Computed values

[HSE06+SOC] Ge/In₀.₅₆₂₅Al₀.₄₃₇₅As₀.₃₇₅P₀.₆₂₅ heterojunction (substrate: Ge(110)) (remark: this method failed a lab check: barrier for electrons): Ec(second layer) - Ec(first layer) = 0.122 eV